Calculated properties

TASK run on oxygen vacancy near the a-Hf0.5Zr0.5O2/a-SiO2 interface, 0.3 Å deep in the a-Hf0.5Zr0.5O2 layer measured from interface 1, bonded to 1 Si and 1 Zr (remark: one site in one model; a lower structure may be missing; the same calculation in HSE06 missed its lab check) finished: (+2/0) charge transition level above the VBM of amorphous Hf0.5Zr0.5O2 = 2.99 eV